Computed values

1. orthorhombic HfCuY2O6 (Ibca, no. 73): r2SCAN formation enthalpy -3.15 eV/atom
2. tetragonal CuPt2Ge (I4/mmm, no. 139): r2SCAN formation enthalpy -0.26 eV/atom